crystal, case, method, remark, result
"AlN(0001) with three NH2 and one NH3 per four outermost Al atoms, one on each", "surface N atom (bonded to 3 H and Al; accepting an H bond from N, donating an H bond to F, donating 2 H bonds to N; level with the adsorbate-free surface's top heavy atom) beside reacted HF (split into F (on Al) and H (on N)), adsorbed at a surface density of 1.00 × 10¹⁴ per cm²", r2SCAN+rVV10, the slab has an unscreened polarization field; other products may be lower, shortest N–H bond length 1.02 angstrom; distance from N to its farthest bonded H neighbor 1.05 angstrom; bond length d(N-Al) 1.95 angstrom; minimum d(H···A) for hydrogen bonds donated to N 1.86 angstrom; H-bond distance between its own H and the accepting F atom 2.17 angstrom; H···acceptor distance of the hydrogen bond accepted from N 2.38 angstrom
β-Si3N4(0001) with 6.0 NH2 and 6.0 NH per nm², "surface N atom (bonded to 2 H and Si, and to W of the adsorbate; donating 2 H bonds to N; 0.1 Å below the adsorbate-free surface's top heavy atom) beside intact adsorbed WF6, coverage 0.67 per nm²", r2SCAN+rVV10, -, shortest N–H bond length 1.02 angstrom; distance from N to its farthest bonded H neighbor 1.03 angstrom; bond length d(N-Si) 1.80 angstrom; N(surface)-W(adsorbate) bond distance 2.21 angstrom; minimum d(H···A) for hydrogen bonds donated to N 1.86 angstrom